Simulation summary

cubic scandia [Ia-3], hole carriers | HSE06 with spin–orbit coupling | Seebeck coefficient at 300 K (doping 1e+18 per cm³) 751 μV/K | Seebeck coefficient at 300 K (doping 1e+19 per cm³) 553 μV/K | Seebeck coefficient at 300 K (doping 1e+20 per cm³) 355 μV/K | Seebeck coefficient at 300 K (doping 1e+21 per cm³) 163 μV/K
bismuth telluride (Bi2Te3) [R3m], hole carriers | r2SCAN with spin–orbit coupling (remark: The undoped crystal's own electrons and holes change the coefficient by 10 μV/K or more up to 10¹⁸ per cm³ at 300 K, up to 10²⁰ at 600 K and up to 10²⁰ at 900 K, and the second set's often at heavier doping and lower temperature too. Those values, of which some even have their sign reversed, hang on the gap, and on giving electrons and holes the same relaxation time. r2SCAN usually makes a gap too narrow. HSE06 gives these bands a gap of 0.25 eV) | Seebeck coefficient at 300 K (doping 1e+18 per cm³) 312 μV/K | Seebeck coefficient at 300 K (doping 1e+19 per cm³) 352 μV/K | Seebeck coefficient at 300 K (doping 1e+20 per cm³) 167 μV/K | Seebeck coefficient at 300 K (doping 1e+21 per cm³) 76 μV/K
CaAuSb [P6_3mc], free carriers (electrons) | r2SCAN with spin–orbit coupling (remark: The undoped crystal's own electrons and holes change the coefficient by 10 μV/K or more up to 10¹⁹ per cm³ at 300 K, up to 10²⁰ at 600 K and up to 10²⁰ at 900 K, and the second set's often at heavier doping and lower temperature too. Those values, of which some even have their sign reversed, hang on the overlap, and on giving electrons and holes the same relaxation time. r2SCAN can close a real gap) | Seebeck coefficient at 300 K (doping 1e+18 per cm³) 12 μV/K | Seebeck coefficient at 300 K (doping 1e+19 per cm³) 5 μV/K | Seebeck coefficient at 300 K (doping 1e+20 per cm³) -40 μV/K | Seebeck coefficient at 300 K (doping 1e+21 per cm³) -40 μV/K
PbS3 [P2_1/m], hole carriers | r2SCAN with spin–orbit coupling (remark: The undoped crystal's own electrons and holes change the coefficient by 10 μV/K or more up to 10¹⁸ per cm³ at 600 K and up to 10¹⁹ at 900 K, and the second set's often at heavier doping and lower temperature too. Those values hang on the gap, and on giving electrons and holes the same relaxation time. r2SCAN usually makes a gap too narrow. HSE06 gives these bands a gap of 0.60 eV) | Seebeck coefficient at 300 K (doping 1e+18 per cm³) 386 μV/K | Seebeck coefficient at 300 K (doping 1e+19 per cm³) 198 μV/K | Seebeck coefficient at 300 K (doping 1e+20 per cm³) 62 μV/K | Seebeck coefficient at 300 K (doping 1e+21 per cm³) 33 μV/K
LaCuW2O8 [P-1], holes | HSE06 with spin–orbit coupling | Seebeck coefficient at 300 K (doping 1e+18 per cm³) 671 μV/K | Seebeck coefficient at 300 K (doping 1e+19 per cm³) 473 μV/K | Seebeck coefficient at 300 K (doping 1e+20 per cm³) 279 μV/K | Seebeck coefficient at 300 K (doping 1e+21 per cm³) 103 μV/K
yttrium chloride (YCl3) [C2/m], free carriers (electrons) | HSE06 with spin–orbit coupling | Seebeck coefficient at 300 K (doping 1e+18 per cm³) -624 μV/K | Seebeck coefficient at 300 K (doping 1e+19 per cm³) -427 μV/K | Seebeck coefficient at 300 K (doping 1e+20 per cm³) -243 μV/K | Seebeck coefficient at 300 K (doping 1e+21 per cm³) -90 μV/K
Y3AlO6 [Cmc2_1], free carriers (electrons) | r2SCAN with spin–orbit coupling | Seebeck coefficient at 300 K (doping 1e+18 per cm³) -502 μV/K | Seebeck coefficient at 300 K (doping 1e+19 per cm³) -313 μV/K | Seebeck coefficient at 300 K (doping 1e+20 per cm³) -178 μV/K | Seebeck coefficient at 300 K (doping 1e+21 per cm³) -95 μV/K
Y3GaS6 [Cmc2_1], free carriers (electrons) | HSE06 with spin–orbit coupling | Seebeck coefficient at 300 K (doping 1e+18 per cm³) -567 μV/K | Seebeck coefficient at 300 K (doping 1e+19 per cm³) -372 μV/K | Seebeck coefficient at 300 K (doping 1e+20 per cm³) -195 μV/K | Seebeck coefficient at 300 K (doping 1e+21 per cm³) -63 μV/K
NaSrP [P-62m], free carriers (electrons) | r2SCAN with spin–orbit coupling | Seebeck coefficient at 300 K (doping 1e+18 per cm³) -398 μV/K | Seebeck coefficient at 300 K (doping 1e+19 per cm³) -210 μV/K | Seebeck coefficient at 300 K (doping 1e+20 per cm³) -72 μV/K | Seebeck coefficient at 300 K (doping 1e+21 per cm³) -28 μV/K
Li3YBi2 [P-3m1], free carriers (electrons) | HSE06 with spin–orbit coupling | Seebeck coefficient at 300 K (doping 1e+18 per cm³) -19 μV/K | Seebeck coefficient at 300 K (doping 1e+19 per cm³) -20 μV/K | Seebeck coefficient at 300 K (doping 1e+20 per cm³) -27 μV/K | Seebeck coefficient at 300 K (doping 1e+21 per cm³) -40 μV/K
TlDyTe2 [R-3m], free carriers (electrons) | hybrid DFT (HSE06) | Seebeck coefficient at 300 K (doping 1e+18 per cm³) -602 μV/K | Seebeck coefficient at 300 K (doping 1e+19 per cm³) -404 μV/K | Seebeck coefficient at 300 K (doping 1e+20 per cm³) -211 μV/K | Seebeck coefficient at 300 K (doping 1e+21 per cm³) -55 μV/K
Cd5ZnO6 [C2/m], free carriers (electrons) | HSE06 with spin–orbit coupling | Seebeck coefficient at 300 K (doping 1e+18 per cm³) -271 μV/K | Seebeck coefficient at 300 K (doping 1e+19 per cm³) -105 μV/K | Seebeck coefficient at 300 K (doping 1e+20 per cm³) -27 μV/K
scandium metaphosphate (ScP3O9) [Cc], hole carriers | HSE06 with spin–orbit coupling (remark: The holes are so heavy that they may hop rather than move in bands, which the calculation assumes) | Seebeck coefficient at 300 K (doping 1e+18 per cm³) 720 μV/K | Seebeck coefficient at 300 K (doping 1e+19 per cm³) 522 μV/K | Seebeck coefficient at 300 K (doping 1e+20 per cm³) 325 μV/K | Seebeck coefficient at 300 K (doping 1e+21 per cm³) 131 μV/K
Ba3SrZn2W2O12 [R3m], free carriers (electrons) | HSE06 with spin–orbit coupling | Seebeck coefficient at 300 K (doping 1e+18 per cm³) -665 μV/K | Seebeck coefficient at 300 K (doping 1e+19 per cm³) -467 μV/K | Seebeck coefficient at 300 K (doping 1e+20 per cm³) -273 μV/K | Seebeck coefficient at 300 K (doping 1e+21 per cm³) -104 μV/K
Ca2HfS4 [Cmmm], holes | r2SCAN with spin–orbit coupling | Seebeck coefficient at 300 K (doping 1e+18 per cm³) 480 μV/K | Seebeck coefficient at 300 K (doping 1e+19 per cm³) 288 μV/K | Seebeck coefficient at 300 K (doping 1e+20 per cm³) 145 μV/K | Seebeck coefficient at 300 K (doping 1e+21 per cm³) 92 μV/K
InGaAl2O6 [C2/c], hole carriers | r2SCAN with spin–orbit coupling | Seebeck coefficient at 300 K (doping 1e+18 per cm³) 628 μV/K | Seebeck coefficient at 300 K (doping 1e+19 per cm³) 430 μV/K | Seebeck coefficient at 300 K (doping 1e+20 per cm³) 241 μV/K | Seebeck coefficient at 300 K (doping 1e+21 per cm³) 87 μV/K
LaS2 [Pnma], holes | r2SCAN with spin–orbit coupling (remark: The undoped crystal's own electrons and holes change the coefficient by 10 μV/K or more up to 10¹⁸ per cm³ at 900 K, and the second set's often at heavier doping and lower temperature too. Those values hang on the gap, and on giving electrons and holes the same relaxation time. r2SCAN usually makes a gap too narrow. HSE06 gives these bands a gap of 1.30 eV) | Seebeck coefficient at 300 K (doping 1e+18 per cm³) 593 μV/K | Seebeck coefficient at 300 K (doping 1e+19 per cm³) 395 μV/K | Seebeck coefficient at 300 K (doping 1e+20 per cm³) 200 μV/K | Seebeck coefficient at 300 K (doping 1e+21 per cm³) 45 μV/K
hexagonal monocalcium aluminate, free carriers (electrons) | r2SCAN with spin–orbit coupling | Seebeck coefficient at 300 K (doping 1e+18 per cm³) -390 μV/K | Seebeck coefficient at 300 K (doping 1e+19 per cm³) -201 μV/K | Seebeck coefficient at 300 K (doping 1e+20 per cm³) -61 μV/K
HfCuSiAs [P4/nmm], hole carriers | r2SCAN with spin–orbit coupling (remark: The undoped crystal's own electrons and holes change the coefficient by 10 μV/K or more up to 10²¹ per cm³ at 300 K, up to 10²¹ at 600 K and up to 10²¹ at 900 K, and the second set's often at heavier doping and lower temperature too. Those values, of which some even have their sign reversed, hang on the overlap, and on giving electrons and holes the same relaxation time. r2SCAN can close a real gap) | Seebeck coefficient at 300 K (doping 1e+18 per cm³) -6 μV/K | Seebeck coefficient at 300 K (doping 1e+19 per cm³) -6 μV/K | Seebeck coefficient at 300 K (doping 1e+20 per cm³) -6 μV/K | Seebeck coefficient at 300 K (doping 1e+21 per cm³) -16 μV/K
ordered HfSe1.5S1.5 [Pm], hole carriers | HSE06 with spin–orbit coupling | Seebeck coefficient at 300 K (doping 1e+18 per cm³) 474 μV/K | Seebeck coefficient at 300 K (doping 1e+19 per cm³) 279 μV/K | Seebeck coefficient at 300 K (doping 1e+20 per cm³) 107 μV/K | Seebeck coefficient at 300 K (doping 1e+21 per cm³) 20 μV/K
ZrSeS [P3m1], hole carriers | HSE06 with spin–orbit coupling | Seebeck coefficient at 300 K (doping 1e+18 per cm³) 450 μV/K | Seebeck coefficient at 300 K (doping 1e+19 per cm³) 263 μV/K | Seebeck coefficient at 300 K (doping 1e+20 per cm³) 126 μV/K | Seebeck coefficient at 300 K (doping 1e+21 per cm³) 38 μV/K
hafnium pyrovanadate (HfV2O7) [Pa-3], hole carriers | r2SCAN with spin–orbit coupling (remark: The holes are so heavy that they may hop rather than move in bands, which the calculation assumes) | Seebeck coefficient at 300 K (doping 1e+18 per cm³) 782 μV/K | Seebeck coefficient at 300 K (doping 1e+19 per cm³) 584 μV/K | Seebeck coefficient at 300 K (doping 1e+20 per cm³) 385 μV/K | Seebeck coefficient at 300 K (doping 1e+21 per cm³) 184 μV/K
ordered In0.25Al0.75Sb [P-43m], hole carriers | HSE06 with spin–orbit coupling | Seebeck coefficient at 300 K (doping 1e+18 per cm³) 435 μV/K | Seebeck coefficient at 300 K (doping 1e+19 per cm³) 242 μV/K | Seebeck coefficient at 300 K (doping 1e+20 per cm³) 88 μV/K | Seebeck coefficient at 300 K (doping 1e+21 per cm³) 27 μV/K
SrYAgS3 [C2/m], free carriers (electrons) | HSE06 with spin–orbit coupling | Seebeck coefficient at 300 K (doping 1e+18 per cm³) -400 μV/K | Seebeck coefficient at 300 K (doping 1e+19 per cm³) -210 μV/K | Seebeck coefficient at 300 K (doping 1e+20 per cm³) -68 μV/K